Simulation summary

At the r2SCAN level, MgCa3S3O (No. 38) shows an atomic volume of 21.0 Å^3/atom.

According to r2SCAN, a Ti dopant on a Nb site (Ti_Nb) in ordered Ta0.5Nb0.5 (No. 227) (substituted fraction x = 1/16) has an energy of substitution of 0.12 eV.

At the r2SCAN level, the (010) facet of InTi3N (No. 12) (8.3 Å thin film) shows an E_surf of 1.74 J/m².

At the r²SCANh level, Na2CsF3 (No. 71) shows a calculated widest gap in the density of states around EF of 7.543 eV and a calculated HOMO-LUMO gap of 7.543 eV.